Calculations on TiSnPb2O6 in #25 (shear strain of +6.75% between the [100] and [001] directions) with DFT (PBE) yield a computed Eg^dir of 1.932 eV.

With HSE06@PBE, we obtain for InGaAl2O6 in R3 (-0.8% biaxial strain in the (0001) plane) a computed Eg^dir of 4.599 eV.

With HSE06@PBE, we obtain for ordered W0.5Mo0.5O2 in #187 (-2% (0001) biaxial strain) a computed Eg^dir of 2.196 eV.

With AM05, we obtain for SnZn2GeO6 in #146 (+0.75% (10-10) biaxial strain) a computed Eg^dir of 1.371 eV.